1. amorphous InGaZnO₄ generated with a cooling rate of 270 K/ps, Ga atom (bonded to 4 O at 1.84 to 1.93 Å), pristine, quenched model 3: r2SCAN with semicore states (remark: such values missed their lab check; a learned potential made the glass) quadrupole interaction constant C_Q of the ⁷¹Ga nucleus 25.4 MHz